| compound | system | theory | remark | result |
|---|---|---|---|---|
| PbSnSe$_{2}$ | isolated sheet, two monolayers stacked with a 180° twist, lead above tin | r2SCAN | - | density of states within about 0.2 eV of the Fermi level 0.293 states/eV per atom |
| Ti$_{2}$PSe$_{2}$ | isolated sheet, two monolayers stacked with a 180° twist, selenium above phosphorus | LDA | - | density of states within about 0.2 eV of the Fermi level 0.414 states/eV per atom |
| MnSeTe | sheet, two layers, parallel, Se over Se | r²SCAN+rVV10 | - | density of states within about 0.2 eV of the Fermi level 0.364 states/eV per atom; spin polarisation near the Fermi level 77.14 %; largest spin moment on one atom 3.566 μB; binding energy of the two layers 0.374 J/m² |
| SnZnS$_{2}$ | isolated sheet, two monolayers in the same orientation, sulfur above sulfur | LDA | - | density of states within about 0.2 eV of the Fermi level 0.274 states/eV per atom |
| NbSeTe | isolated sheet, bilayer, 0° twist, Se at the hollow site | LDA | - | density of states within about 0.2 eV of the Fermi level 0.991 states/eV per atom |
| HfBiTe | isolated sheet | SG4 | - | density of states within about 0.2 eV of the Fermi level 0.481 states/eV per atom |
| Mn$_{2}$SSe$_{2}$ | isolated sheet, bilayer, parallel stacking, Se over S | r2SCAN | - | density of states within about 0.2 eV of the Fermi level 0.254 states/eV per atom; spin polarisation near the Fermi level 99.98 %; largest spin moment on one atom 4.021 μB |
| Mn$_{2}$Ga$_{2}$Se$_{5}$ | isolated sheet, bilayer, parallel stacking, Se over Ga | r2SCAN | - | density of states within about 0.2 eV of the Fermi level 0.056 states/eV per atom; largest spin moment on one atom 4.525 μB |
| InSb2Se | sheet, two layers, parallel, Sb over Sb | LDA | - | density of states within about 0.2 eV of the Fermi level 0.352 states/eV per atom; binding energy of the two layers 0.512 J/m² |
| TaS$_{2}$ | isolated sheet | LDA (VWN) | - | density of states within about 0.2 eV of the Fermi level 0.793 states/eV per atom |
| Ni$_{2}$SnTe$_{2}$ | isolated sheet, two monolayers stacked with a 180° twist, tellurium above tin | LDA | - | density of states within about 0.2 eV of the Fermi level 0.620 states/eV per atom; binding energy of the two layers 0.583 J/m² |
| Co$_{2}$AsTe$_{2}$ | isolated sheet, bilayer, parallel stacking, Te over Co | r²SCAN+D3(BJ) | - | density of states within about 0.2 eV of the Fermi level 0.458 states/eV per atom; binding energy of the two layers 0.452 J/m² |
| PbZnSe$_{2}$ | isolated sheet, two monolayers in the same orientation, selenium above selenium | LDA | - | density of states within about 0.2 eV of the Fermi level 0.389 states/eV per atom |
| Ni$_{3}$GaTe$_{2}$ | isolated sheet, two monolayers stacked with a 180° twist, tellurium above nickel | r²SCAN+rVV10 | - | density of states within about 0.2 eV of the Fermi level 0.580 states/eV per atom; binding energy of the two layers 0.378 J/m² |
| FeCl$_{2}$ | isolated sheet, two monolayers in the same orientation, chlorine above chlorine | r²SCAN+rVV10 | - | density of states within about 0.2 eV of the Fermi level 0.717 states/eV per atom; spin polarisation near the Fermi level -100 %; largest spin moment on one atom 3.610 μB; binding energy of the two layers 0.140 J/m² |
| InSb$_{2}$Te$_{4}$ | isolated sheet, bilayer, one layer rotated by 180°, Te over deeper-lying Te | LDA | doubtful | density of states within about 0.2 eV of the Fermi level 0.504 states/eV per atom |
| NiTe | isolated sheet | N12-SX | - | density of states within about 0.2 eV of the Fermi level 0.594 states/eV per atom |
| Ni$_{3}$GeTe$_{2}$ | isolated sheet, two monolayers stacked with a 180° twist, tellurium above germanium | r²SCAN+D3(BJ) | - | density of states within about 0.2 eV of the Fermi level 0.543 states/eV per atom; binding energy of the two layers 0.568 J/m² |
| CoSe | isolated sheet, bilayer, 0° twist, Se at the hollow site | EV93 | - | density of states within about 0.2 eV of the Fermi level 0.921 states/eV per atom |
| SnAsSe$_{3}$ | isolated sheet, two monolayers stacked with a 180° twist, selenium above selenium | HSE06+D3(BJ) | - | density of states within about 0.2 eV of the Fermi level 0.372 states/eV per atom |